{"compound": "MgO", "system": "interstitial Cu atom (Cu_i), in the lowest form on its migration path", "method": "DFT (PBEsol)", "remark": "not checked against measurements", "relaxation volume in charge state +1 with the Fermi level at the valence band maximum [Å³]": 21.1, "defect relaxation volume in charge state +1 at E_F = E_CBM [Å³]": 30.8}
{"compound": "InGaZnO4", "space_group": "P2/m", "system": "Zn on Ga's site next to interstitial H, with its cations ordered, in its lowest form at each charge", "method": "hybrid DFT (HSE06)", "remark": "not checked against measurements", "defect relaxation volume for q = 0 [Å³]": 7.1, "rate of change of formation energy with (001) in-plane biaxial tensile strain at charge 0 [meV/%]": 1, "strain derivative of the defect formation energy under uniaxial tension along [100], charge state 0 [meV/%]": -4}
{"compound": "alpha-quartz SiO2", "space_group": "P3_221", "system": "F-C pair (F_i–C_O), in its lowest form at each charge", "method": "DFT (r2SCAN)", "remark": "not checked against measurements", "relaxation volume in charge state +1 with the Fermi level at the valence band maximum [Å³]": 12.4, "defect relaxation volume in charge state +1 at E_F = E_CBM [Å³]": 27.3, "dE_f/dε_∥ ((001) biaxial strain, tension positive, charge state +1, E_F = E_VBM) [meV/%]": -45, "strain sensitivity of the defect formation energy under [100] uniaxial tensile stress, signed minimum over orientations (q = +1, Fermi level at VBM) [meV/%]": -36, "upper limit over orientations of the formation energy vs. tensile strain slope, uniaxial stress along [100], charge +1, Fermi energy at the valence band edge [meV/%]": -7}
{"compound": "L12 Al3Sc", "space_group": "Pm-3m", "system": "Cd on Sc's site", "method": "DFT (r2SCAN)", "remark": "not checked against measurements", "V_rel [Å³]": 5.4, "biaxial strain coefficient of the formation energy, (001) plane, tensile strain positive [meV/%]": -51, "strain derivative of the defect formation energy under uniaxial tension along [100] [meV/%]": -21}
{"compound": "beta-Si3N4", "space_group": "P6_3/m", "system": "interstitial Zr atom (Zr_i), in the lowest form on its migration path", "method": "DFT (r2SCAN)", "remark": "not checked against measurements", "relaxation volume in charge state +2 with the Fermi level at the valence band maximum [Å³]": 5.4, "defect relaxation volume in charge state +2 at E_F = E_CBM [Å³]": 10.0}
{"compound": "cubic Sc2O3", "space_group": "Ia-3", "system": "Al on Sc's site, in its lowest form at each charge", "method": "DFT (r2SCAN)", "remark": "not checked against measurements", "relaxation volume in charge state -1 with the Fermi level at the valence band maximum [Å³]": -5.5, "defect relaxation volume in charge state -1 at E_F = E_CBM [Å³]": -6.8}
{"compound": "Nb", "system": "Sn substitutional (Sn_Nb)", "method": "DFT (r2SCAN)", "remark": "the same calculation in PBEsol missed its lab check", "V_rel [Å³]": 2.9, "biaxial strain coefficient of the formation energy, (110) plane, tensile strain positive [meV/%]": -15, "strain derivative of the defect formation energy under uniaxial tension along [100] [meV/%]": -10}
{"compound": "AlN", "system": "Mg-B pair (Mg_Al–B_Al), in its lowest form at each charge", "method": "DFT (r2SCAN)", "remark": "not checked against measurements", "relaxation volume in charge state -1 with the Fermi level at the valence band maximum [Å³]": -5.2, "defect relaxation volume in charge state -1 at E_F = E_CBM [Å³]": -11.9, "dE_f/dε_∥ ((001) biaxial strain, tension positive, charge state -1, E_F = E_VBM) [meV/%]": -21, "strain sensitivity of the defect formation energy under [100] uniaxial tensile stress, signed minimum over orientations (q = -1, Fermi level at VBM) [meV/%]": -21, "upper limit over orientations of the formation energy vs. tensile strain slope, uniaxial stress along [100], charge -1, Fermi energy at the valence band edge [meV/%]": 4}
{"compound": "WC-type TaN", "system": "Hf on the Ta site (Hf_Ta)", "method": "DFT (PBEsol)", "remark": "not checked against measurements", "V_rel [Å³]": 2.1, "biaxial strain coefficient of the formation energy, (001) plane, tensile strain positive [meV/%]": -84, "strain derivative of the defect formation energy under uniaxial tension along [100] [meV/%]": -29}
{"compound": "monoclinic HfO2", "space_group": "P2_1/c", "system": "H-vacancy pair (H_i–Vac_Hf), in its lowest form at each charge", "method": "DFT (r2SCAN)", "remark": "not checked against measurements", "relaxation volume in charge state -3 with the Fermi level at the valence band maximum [Å³]": 7.9, "defect relaxation volume in charge state -3 at E_F = E_CBM [Å³]": 5.3, "dE_f/dε_∥ ((001) biaxial strain, tension positive, charge state -3, E_F = E_VBM) [meV/%]": -147, "strain coefficient of the formation energy for uniaxial stress along [100], tension positive, charge state q = -3, E_F = VBM [meV/%]": -157}
{"compound": "theta-Al2O3", "system": "H-H pair (H_i–H_i), in its lowest form at each charge", "method": "DFT (r2SCAN)", "remark": "the pair may not be bound; not checked against measurements", "relaxation volume in charge state +2 with the Fermi level at the valence band maximum [Å³]": 5.4, "defect relaxation volume in charge state +2 at E_F = E_CBM [Å³]": 19.8, "dE_f/dε_∥ ((001) biaxial strain, tension positive, charge state +2, E_F = E_VBM) [meV/%]": -139, "strain coefficient of the formation energy for uniaxial stress along [100], tension positive, charge state q = +2, E_F = VBM [meV/%]": -60}
{"compound": "trigonal Pt2Al3", "space_group": "P-3m1", "system": "off-center N_Pt", "method": "DFT (r2SCAN)", "Ω_rel (supercell size: 180 sites) [Å³]": -2.9, "separation between the defect atom and its nearest Al neighbour [Å]": 1.85, "displacement of the N defect atom from its site center [Å]": 1.23, "Bader charge of the N defect atom [e]": -2.49}
{"compound": "orthorhombic TiSi2", "space_group": "Fddd", "system": "Pt on the Si site (Pt_Si), with a the shortest axis and c the longest", "method": "DFT (r2SCAN)", "Ω_rel (supercell size: 192 sites) [Å³]": 6.0, "separation between the defect atom and its nearest Si neighbour [Å]": 2.52, "Bader charge of the Pt defect atom [e]": -1.44}
{"compound": "anatase (TiO2)", "system": "vacancy-W pair (Vac_Ti–W_Ti), in the lowest form on its migration path", "method": "hybrid DFT (HSE06)", "remark": "not checked against measurements", "relaxation volume in charge state -2 with the Fermi level at the valence band maximum [Å³]": 4.1, "defect relaxation volume in charge state -2 at E_F = E_CBM [Å³]": 4.6}
{"compound": "Al", "system": "Mn substitutional (Mn_Al)", "method": "RPBE", "remark": "the same calculation in PBEsol missed its lab check", "V_rel [Å³]": -8.0, "biaxial strain coefficient of the formation energy, (111) plane, tensile strain positive [meV/%]": 41, "strain derivative of the defect formation energy under uniaxial tension along [100] [meV/%]": 11}
{"compound": "Pt", "space_group": "Fm-3m", "system": "Zr on Pt's site", "method": "RPBE", "remark": "the same calculation in PBEsol missed its lab check", "V_rel [Å³]": 4.3, "biaxial strain coefficient of the formation energy, (111) plane, tensile strain positive [meV/%]": -46, "strain derivative of the defect formation energy under uniaxial tension along [100] [meV/%]": -11}